Simulation summary

compound & system & theory & remark & result \\
\hline
amorphous In-Zn-O with In:Zn = 1:5 & Zn atom (neighbours O at 1.90, 1.92 and 2.12 Å; H at 1.73 Å; nearest metal In at 2.77 Å; 1.73 Å from the defect) at an O vacancy holding one H (charge -1; as H on metal; the missing O was bonded to 1 In and 3 Zn; nearest metals Zn at 1.7 Å, Zn at 1.9 Å, In at 2.1 Å, Zn at 2.6 Å and Zn at 2.9 Å) & r²SCAN & such values missed their lab check; a learned potential made the glass; it may ionize in a larger cell; metals trap two of the electrons, and in HSE06 such forms are almost never as stable as charge +1 & quadrupole coupling C_Q of ⁶⁷Zn -26.4 MHz; field-gradient asymmetry η 0.60 \\
amorphous In-Zn-O with In:Zn = 5:1 & In atom (bonded to 6 O at 2.06 to 2.50 Å), defect-free, quenched sample 7 & r²SCAN & such values missed their lab check, which had only other elements; a learned potential made the glass & quadrupole coupling C_Q of ¹¹⁵In 283 MHz; field-gradient asymmetry η 0.68 \\
isolated Pt atom adsorbed on the basal plane of single-layer 1T-HfSe$_{2}$ & - & GGA-PBEsol & the same calculation in r2SCAN+rVV10 missed its lab check on barriers & hopping diffusion barrier in the easiest direction 0.639 eV \\
amorphous multicomponent oxide with In, Ga and Zn cations in a mole ratio of 5:1:6 & O atom (bonded to 4 In; 3.55 Å from the defect) at interstitial H (charge +1; as a hydroxyl; nearest metals Ga at 2.4 Å, In at 2.6 Å, Zn at 2.9 Å, In at 3.1 Å and In at 3.2 Å) & r²SCAN & not checked against measurements; a learned potential made the glass; without the cell's charged background, about 0.2 eV higher per unit of positive charge; with the core hole its sign may differ & initial-state O 1s binding-energy shift (relative to its element's mean in the defect-free film) 0.16 eV; initial-state O 1s binding-energy shift (relative to the same atom without the defect) -0.04 eV \\